Simulation summary

[r2SCAN+SOC] rhombohedral perovskite CuLaO3, Mo substituting for Cu, sublattice concentration 1/8 (remark: doubtful): substitution energy = -5.97 eV
[GGA-PBEsol] ordered Hg0.5Zn0.5S (I-42d, no. 122), Ga substituting for Zn, sublattice concentration 1/8: substitution energy = 0.74 eV
[GGA-PBEsol] Ru6Nb7B8 (P6/m, no. 175), Ga substituting for B (6-fold site), sublattice concentration 1/16: substitution energy = 1.55 eV
[LDA] Sr3Nb4O12 (Im-3), Hf substituting for Nb, 1 in 8 (remark: doubtful: it includes the strain energy of another functional's geometry): substitution energy = -2.71 eV
[GGA-PBEsol] ZnHf2C (P6_3/mmc, no. 194), Si substituting for C, sublattice concentration 1/8: substitution energy = 3.02 eV
[HSE06] AlGa6Sb7 (P1, no. 1), Zn substituting for Ga (site 5 of 6), sublattice concentration 1/12 (remark: doubtful: it includes the strain energy of another functional's geometry): substitution energy = 0.67 eV
[r2SCAN+rVV10] CrZnSnSe4 (Imma, no. 74), Ge substituting for Sn, sublattice concentration 1/4 (remark: doubtful: it includes the strain energy of another functional's geometry): substitution energy = 0.30 eV
[GGA-PBEsol] TiMnO4 (I-4m2), V substituting for Mn, 1 in 5: substitution energy = -2.45 eV
[HSE06] MgZnS2 (P-4m2), Ga substituting for Mg, 1 in 8 (remark: doubtful: it includes the strain energy of another functional's geometry): substitution energy = 3.07 eV
[r²SCAN] Sn2Ir2Ba (Cmme, no. 67), Ga substituting for Sn (4-fold site), sublattice concentration 1/12: substitution energy = 0.00 eV
[GGA-PBEsol] Hf2NbMo3 (R-3m), Zr substituting for Hf, 1 in 8: substitution energy = 0.07 eV
[MACE-MPA-0 (machine-learned potential)] GaCu6Mn (Amm2, no. 38), Co substituting for Cu (site 2 of 4), sublattice concentration 1/24: substitution energy = 0.03 eV
[HSE06] ordered AlP0.125As0.75Sb0.125 (Pmm2, no. 25), Sn substituting for P, sublattice concentration 1/4: substitution energy = 2.76 eV
[r²SCAN] Mo3Ta (P4/nmm, no. 129), W substituting for Ta, sublattice concentration 1/8: substitution energy = 0.56 eV
[PET-OMAD-S (machine-learned potential)] ordered Hf0.25Zr0.75Sb0.5As0.5 (P3m1, no. 156), Ge substituting for As (next to 6 Zr), sublattice concentration 1/8: substitution energy = 0.62 eV
[MACE-MPA-0 (machine-learned potential)] CuRhHf4 (P4/mmm, no. 123), Au substituting for Cu, sublattice concentration 1/4: substitution energy = -0.74 eV